First-principles data

Q: What does r2SCAN meta-GGA give for barium tellurite (BaTeO3) (space group P4_1, No. 76)?
A: The modulus of rigidity is 13 GPa and the E-modulus is 33 GPa.

Task: estimate the r2SCAN meta-GGA result for Re8RuOs (space group C2, No. 5).
Answer: modulus of rigidity 204 GPa and E-modulus 520 GPa